Task: estimate the DFT-LDA result for Zn$_{2}$Pb$_{5}$Se$_{2}$Te$_{5}$ (R3m) (remark: doubtful: it includes the strain energy of another functional's geometry).
Answer: formation enthalpy -0.29 eV/atom

Task: estimate the SG4 result for Rb2AuCuSe2 (C2/m).
Answer: formation enthalpy -0.63 eV/atom